First-principles data

* gaseous Al(iPr)Cl2, name: dichloro(isopropyl)aluminium: ωB97M-V without VV10//ωB97X-D3(BJ) dipole moment 2.15 D
* gaseous InH(OMe)2, name: hydridodimethoxoindium: ωB97M-V without VV10//ωB97X-D3(BJ) dipole moment 1.90 D
* gaseous AsF3, name: arsenic trifluoride: ωB97M-V without VV10//ωB97X-D3(BJ) dipole moment 2.67 D
* pair of neutral P and Te atoms in vacuum, lowest electronic state found, positive if the Te end is positive: scalar-relativistic r2SCAN dipole moment (0.25 Å apart) 4.17 D, dipole moment (0.3 Å apart) 4.55 D, dipole moment (0.35 Å apart) 4.09 D, dipole moment (0.4 Å apart) 1.14 D, dipole moment (0.45 Å apart) -2.36 D, dipole moment (0.5 Å apart) -1.61 D
* gaseous MnI(CO)2, name: dicarbonyliodomanganese: ωB97M-V without VV10//ωB97X-D3(BJ) dipole moment 4.26 D
* gaseous CuH(dmap), dmap: 1-dimethylamino-2-propoxide: ωB97X-D3(BJ) dipole moment 4.64 D
* gaseous MnCl: PBE0-D3(BJ) dipole moment 2.85 D, HOMO energy -5.83 eV, calculated HOMO-LUMO gap 3.35 eV, zero-point energy 2.3 kJ/mol, standard entropy at 298 K 254 J/(mol K), harmonic wavenumber of the strongest infrared band 379 cm-1
* gaseous SiMe3(SiH3): PBE0-D3(BJ) dipole moment 1.29 D, HOMO energy -7.51 eV, calculated HOMO-LUMO gap 7.21 eV, zero-point energy 355.3 kJ/mol, standard entropy at 298 K 391 J/(mol K), harmonic wavenumber of the strongest infrared band 840 cm-1
* gaseous As(NH2)3, name: triaminoarsine: ωB97M-V without VV10//ωB97X-D3(BJ) dipole moment 0.96 D
* gaseous Te(nPr)2: PBE0-D3(BJ) dipole moment 1.69 D, HOMO energy -5.61 eV, calculated HOMO-LUMO gap 5.17 eV, zero-point energy 493.4 kJ/mol, standard entropy at 298 K 426 J/(mol K), harmonic wavenumber of the strongest infrared band 3118 cm-1
* gaseous TiF4(PH3): PBE0-D3(BJ) dipole moment 3.85 D, HOMO energy -8.94 eV, calculated HOMO-LUMO gap 6.38 eV, zero-point energy 93.7 kJ/mol, standard entropy at 298 K 396 J/(mol K), harmonic wavenumber of the strongest infrared band 776 cm-1
* pair of neutral Ga and Rh atoms in vacuum, lowest electronic state found, positive if the Rh end is positive: scalar-relativistic r2SCAN dipole moment (1.3 Å apart) 1.16 D, dipole moment (1.4 Å apart) 1.08 D, dipole moment (1.5 Å apart) 0.99 D, dipole moment (1.6 Å apart) 0.97 D, dipole moment (1.8 Å apart) 1.03 D, dipole moment (2 Å apart) 1.09 D
* gaseous SiCl3OH: ωB97X-D3(BJ) dipole moment 1.66 D
* gaseous ZrBr2: PBE0-D3(BJ) (remark: a ground state's spin is unsure) dipole moment 1.55 D, HOMO energy -5.76 eV, calculated HOMO-LUMO gap 2.90 eV, zero-point energy 3.4 kJ/mol, standard entropy at 298 K 331 J/(mol K), harmonic wavenumber of the strongest infrared band 307 cm-1
* gaseous SeMe(SiMe3): PBE0-D3(BJ) dipole moment 1.74 D, HOMO energy -6.18 eV, calculated HOMO-LUMO gap 5.86 eV, zero-point energy 391.4 kJ/mol, standard entropy at 298 K 431 J/(mol K), harmonic wavenumber of the strongest infrared band 859 cm-1
* gaseous Cu(C9H27Si4)(C5H8N2) (C9H27Si4 has SMILES C[Si](C)(C)[Si-]([Si](C)(C)C)[Si](C)(C)C, C5H8N2 has SMILES Cn1[c-][n+](C)cc1), from the crystal with space group C2/c, 4 formula units per primitive cell: rev-vdW-DF2 dipole moment 9.76 D, mean Cu-C bond length 1.911 Å, mean Cu-Si bond length 2.260 Å